Within HSE, Cl₃CsHg (#152) is found to have a theoretical energy gap of 2.23 eV. Within r²SCAN+rVV10, AsBe₂GaTe₂ (#156) is found to have a mean atomic volume of 22.5 A^3/atom. GdSF (P4/nmm) was studied in r²SCAN, where its net spin moment equals 0.00 μ_B/atom. Be₂CoPd₂ (#139) was studied in r²SCAN, where its shear modulus equals 90 GPa and its Young modulus equals 231 GPa. double perovskite CrO₆OsSr₂ (#225) was studied in r²SCAN, where its bulk modulus B0 equals 186 GPa. CCoY (#131) was studied in r²SCAN, where its mean atomic volume equals 15.3 A^3/atom. AsCe₂O₂ (#164) was studied in r²SCAN, where its bulk modulus B0 equals 113 GPa. CoS₄Ti₂ (#227) (double counting: fixed, kelvin: 600) was studied in PBEsol+DMFT at 600 K with a fixed double counting, paramagnetic, where its DMFT gap in the paramagnetic phase equals 0.0 eV, its DFT+DMFT mass enhancement factor equals 3.0, its Sommerfeld coefficient γ per formula unit from DMFT equals 64.2 mJ/(mol K²), its largest long-lived local moment along one axis in paramagnetic DMFT equals 1.3 μB and its largest unscreened (instantaneous) local moment along one axis within DMFT equals 1.77 μB.